DFT results

Formula; System; Theory; Remark; Result
α-cristobalite SiO2(101) with 4.9 single silanols per nm²; "C atom (in C9H23HfN2O; bonded to H, O and 2 C) of the adsorbed product of the step O-Hf(NEtMe)3* + iPrOH → O-Hf(NEtMe)2(OiPr)* + HNEtMe (earlier: Hf(NEtMe)4 binds at O-H and loses NEtMe as HNEtMe), coverage 0.61 per nm²"; HSE06 ΔSCF on r2SCAN+rVV10 geometries; "not checked against measurements; the product may have lower forms"; core-level C 1s binding-energy shift (relative to C bonded to H, O and 2 C in gaseous iPrOH) -0.50 eV
bare Cu(111); "C atom (in CH3S; bonded to 3 H and S; one of 2 alike) of reacted Me2S2 (split into 2 × CH3S (on Cu)), coverage 1.14 per nm²"; PBEsol ΔSCF on r2SCAN+rVV10 geometries; "not checked against measurements; other products may be lower"; core-level C 1s binding-energy shift (relative to C bonded to 3 H and S in gaseous Me2S2, after adding the adsorbate-free surface's work function) -1.69 eV
adsorbate-free Co(0001); "C atom (in C5MoO5; bonded to O and Mo, and to Co of the surface) of reacted Mo(CO)6 (split into C5MoO5 (on Co) and CO (on Co)), adsorbed at an areal density of 1.19/nm²"; RPBE ΔSCF on r2SCAN+rVV10 geometries; "not checked against measurements; other products may be lower"; chemical shift ΔEb of the C 1s photoelectron line after adding the work function of the surface without adsorbates, taking C attached to O and Mo in gas-phase Mo hexacarbonyl as zero -2.80 eV
Ir(111) surface with a 1/4 ML (2×2) oxygen overlayer in fcc hollow sites; "C atom (in CH3; bonded to 3 H, and to O of the surface) of reacted AlMeCl2 (split into AlCl2 (on Ir and O) and CH3 (on O)), adsorbed at an areal density of 0.98/nm²"; PBEsol ΔSCF on r2SCAN+rVV10 geometries; "not checked against measurements; other products may be lower"; core-level C 1s binding-energy shift (relative to C bonded to 3 H and Al in gaseous AlMeCl2, after adding the adsorbate-free surface's work function) 0.51 eV
hydroxylated (-111) surface of monoclinic HfO2 with 2.3 terminal and 2.3 bridging OH groups per nm²; C atom (bonded to 2 H and 2 C) of intact adsorbed EtCOOH, adsorbed at an areal density of 0.76/nm²; HSE06 ΔSCF on r2SCAN+rVV10 geometries; "not checked against measurements; at best metastable, as a reacted form is lower"; core-level C 1s binding-energy shift (relative to C bonded to 2 H and 2 C in gaseous EtCOOH) -0.61 eV
pristine RuAl (110) facet; "C atom (in CF; bonded to F, and to Ru of the surface) of reacted CF3 (split into CF (on Ru) and 2 × F (on Al and Ru)), adsorbed at an areal density of 1.00/nm²"; RPBE ΔSCF on r2SCAN+rVV10 geometries; "not checked against measurements; other products may be lower"; ΔBE(C 1s) vs. C bonded to 4 H in gas-phase CH4, after adding the work function Φ of the adsorbate-free surface -0.43 eV
m-ZrO2; complex of an interstitial H atom and a C substitutional on O (H_i–C_O), charge -1, on the O site with 4 Zr at 2.15 to 2.27 Å, atom: C with 1 H at 1.10 Å, 4 Zr at 2.19 to 2.26 Å and 5 O at 2.67 to 2.80 Å, part of the defect; r2SCAN ΔSCF; "such values missed their lab check; less sure, as charge may have moved towards the hole"; "ΔEB(C 1s) relative to C_i (q = +4) -10.94 eV; final-state contribution to the C 1s core-level shift relative to interstitial C in charge state +4 -1.35 eV"
bare amorphous InGaZnO4; "C atom (in C5H5; bonded to H and 2 C, and to In of the surface) of reacted MgCp2 (split into C5H5Mg (on O and Zn) and C5H5 (on In)), coverage 0.86 per nm²"; PBEsol ΔSCF on r2SCAN+rVV10 geometries; "not checked against measurements; one small patch, and a learned potential made the glass; other products may be lower"; carbon 1s core-electron binding energy shift (ΔCEBE) relative to the C site bonded to H, 2 C and Mg in a free magnesocene molecule -0.18 eV
Ru(0001) surface with a 1/4 ML p(2×2) oxygen adlayer in hcp hollow sites; "C atom (bonded to 2 H and 2 C; 1.5 Å above the adsorbate-free surface's top heavy atom) of intact adsorbed butanal, adsorbed at an areal density of 0.99/nm²"; PBEsol ΔSCF on r2SCAN+rVV10 geometries; not checked against measurements; core-level C 1s binding-energy shift (relative to C bonded to 2 H and 2 C in gaseous butanal, 1.52 and 1.52 Å from its heavy neighbours, after adding the adsorbate-free surface's work function) -1.35 eV
4H-SiC; complex of the C vacancy and a F substitutional on C (VC–FC), 4H polytype, charge +3, on the C site with 4 Si at 1.89 Å and the C site with 4 Si at 1.88 to 1.90 Å, atom: C with 4 Si at 1.84 to 1.92 Å, 3.0 Å from the defect; HSE06 ΔSCF on r2SCAN geometries; such values missed their lab check; "ΔEB(C 1s) relative to the same site in the perfect lattice 1.44 eV; ΔEB(C 1s) relative to the perfect-crystal C site average 1.42 eV"
hydroxylated wurtzite ZnO(0001), with 5.6 bridging OH per nm²; "C atom (in C2H6GaO; bonded to 2 H, C and Ga) of the adsorbed product of the step O-GaEt2* + H2O → O-GaEt(OH)* + C2H6 (earlier: GaEt3 binds at O-H and loses Et as C2H6), coverage 0.92 per nm²"; HSE06 ΔSCF on r2SCAN+rVV10 geometries; "not checked against measurements; the slab has an unscreened polarization field; the product may have lower forms"; core-level C 1s binding-energy shift (relative to C bonded to 2 H, C and Ga in gaseous GaEt3) -1.91 eV
clean (100) surface of silicon with p(2×2) ordering of buckled dimers; "C atom (bonded to 3 H and N; one of 2 alike) of intact adsorbed SiMe3(NMe2), adsorbed at an areal density of 0.85/nm²"; r2SCAN ΔSCF on r2SCAN+rVV10 geometries; not checked against measurements; "EB(C 1s) − EB(C 1s of C bonded to 3 H and one N in SiMe3(NMe2) gas) -0.03 eV; initial-state C 1s CLS (ref.: C bonded to 3 H and N in gas-phase DMATMS) 1.96 eV; C 1s XPS shift, final-state part (ref. C bonded to 3 H and 1 N in SiMe3(NMe2) gas) -1.99 eV"
pristine NiAl (110) facet; "C atom (bonded to 3 H and N; one of 6 alike) of intact adsorbed SiH(NMe2)3, adsorbed at an areal density of 1.08/nm²"; RPBE ΔSCF on r2SCAN+rVV10 geometries; "not checked against measurements; at best metastable, as a reacted form is lower; the hole is probably overscreened in this small cell"; chemical shift ΔEb of the C 1s core level, vacuum-referenced by adding the adsorbate-free surface's work function, relative to C bound to 3 H and N in an isolated HSi(NMe2)3 molecule -0.21 eV
clean C54-TiSi2(001); C atom (bonded to 2 O and C, and to Si of the surface) of intact adsorbed acetic acid, adsorbed at an areal density of 0.64/nm²; PBEsol ΔSCF on r2SCAN+rVV10 geometries; "not checked against measurements; the thin slab distorts; the surface is metastable, as it has a lower form"; C 1s core-level shift relative to C bonded to 2 O and one C in gas-phase AcOH after adding the work function of the adsorbate-free surface -4.01 eV
hydroxyl-terminated α-Al2O3(0001) at a bridging OH coverage of 15.3 nm⁻²; "C atom (in C2H5Zn; bonded to 3 H and C) of the adsorbed product of the step O-H* + ZnEt2 → O-ZnEt* + C2H6, adsorbed at an areal density of 0.73/nm²"; PBEsol ΔSCF on r2SCAN+rVV10 geometries; "not checked against measurements; the product may have lower forms"; core-level C 1s binding-energy shift (relative to C bonded to 3 H and C in gaseous ZnEt2) -1.42 eV
SiO2 on the polar faces of 4H-SiC (model 4); "C atom (bonded to 1 N at 1.57 Å and 3 Si at 1.93 to 1.96 Å; bonded to the added N; 1.3 Å into the 4H-SiC from the interface at the Si face (0001) of 4H-SiC) at a C dangling bond (backed by three C, a C on a Si site of the top layer) with N in place of the C (charge 0; 0.9 Å into the 4H-SiC from the interface at the Si face (0001) of 4H-SiC) in a stack"; HSE06 ΔSCF; "atoms' shifts narrowly missed their lab check; one small model of the interface"; C 1s core-level shift (CLS) referenced to the same atom in the defect-free cell 0.64 eV
Mo(110) surface with a 1/2 ML (2×1) oxygen overlayer in threefold sites; C atom (bonded to 2 H, O and C) of intact adsorbed BuOH, adsorbed at an areal density of 0.89/nm²; r2SCAN ΔSCF on r2SCAN+rVV10 geometries; not checked against measurements; "core-level C 1s binding-energy shift (relative to C bonded to 2 H, O and C in gaseous BuOH, after adding the adsorbate-free surface's work function) -0.39 eV; initial-state part of the C 1s shift (relative to C bonded to 2 H, O and C in gaseous BuOH, after adding the adsorbate-free surface's work function) 1.77 eV; final-state (screening) part of the C 1s shift (relative to C bonded to 2 H, O and C in gaseous BuOH, after adding the adsorbate-free surface's work function) -2.16 eV"
adsorbate-free Rh(111); "C atom (in C5H5; bonded to H and 2 C, and to Rh of the surface; one of 5 alike) of reacted MgCp2 (split into C5H5Mg (on Rh) and C5H5 (on Rh)), adsorbed at an areal density of 1.01/nm²"; RPBE ΔSCF on r2SCAN+rVV10 geometries; "not checked against measurements; other products may be lower"; core-level C 1s binding-energy shift (relative to C bonded to H, 2 C and Mg in gaseous MgCp2, after adding the adsorbate-free surface's work function) -0.82 eV